Simulation summary

Sr2Cr2F10·H2O (space group Cmce); r2SCAN+U; calculated density: 3.93 g/cm^3; formation energy ΔEcp relative to the most competing phases: -19 meV atom⁻¹
HfGeSe3 (space group Pnma); r2SCAN+rVV10; calculated density: 6.24 g/cm^3; formation energy ΔEcp relative to the most competing phases: 14 meV atom⁻¹; cohesion energy: 4.78 eV per atom
antiperovskite Co3GaN; DFT-r2SCAN; calculated density: 8.39 g/cm^3; formation energy ΔEcp relative to the most competing phases: 180 meV atom⁻¹; cohesion energy: 4.44 eV per atom; DOS at EF: 0.34 per eV per atom
rock-salt CaS; r2SCAN+rVV10; calculated density: 2.62 g/cm^3; formation energy ΔEcp relative to the most competing phases: -400 meV atom⁻¹; cohesion energy: 5.13 eV per atom; vs measured: density 2.58 g/cm³ (oldhamite, 298 K), cohesive energy 4.79 eV per atom (heats of formation)
La3BO3N2 (space group Pnma); DFT-r2SCAN; calculated density: 6.43 g/cm^3; formation energy ΔEcp relative to the most competing phases: 7 meV atom⁻¹; cohesion energy: 6.74 eV per atom
Cs6SI4 (space group R-3c); r2SCAN+rVV10; calculated density: 3.91 g/cm^3; formation energy ΔEcp relative to the most competing phases: 40 meV atom⁻¹; cohesion energy: 2.85 eV per atom
Ba5As2O2 (space group Ima2); r2SCAN+rVV10; calculated density: 5.05 g/cm^3; formation energy ΔEcp relative to the most competing phases: 21 meV atom⁻¹; cohesion energy: 4.56 eV per atom
MgScAlO4 (space group P21/m); DFT-r2SCAN; calculated density: 3.52 g/cm^3; cohesion energy: 6.35 eV per atom
Ba24Sr7YbO32 (space group R3m); r2SCAN0; calculated density: 5.92 g/cm^3; formation energy ΔEcp relative to the most competing phases: 56 meV atom⁻¹
CaRhCu (space group Pnma); r2SCAN+rVV10; calculated density: 6.40 g/cm^3; formation energy ΔEcp relative to the most competing phases: 195 meV atom⁻¹; cohesion energy: 4.19 eV per atom; DOS at EF: 0.58 per eV per atom
TiMn6Sn6 (space group P6/mmm); DFT-r2SCAN; calculated density: 7.50 g/cm^3; formation energy ΔEcp relative to the most competing phases: 44 meV atom⁻¹; cohesion energy: 3.40 eV per atom; DOS at EF: 0.85 per eV per atom
Hf2AlSi2 (space group Immm); r2SCAN+rVV10; calculated density: 8.87 g/cm^3; formation energy ΔEcp relative to the most competing phases: 14 meV atom⁻¹; cohesion energy: 6.04 eV per atom; DOS at EF: 0.39 per eV per atom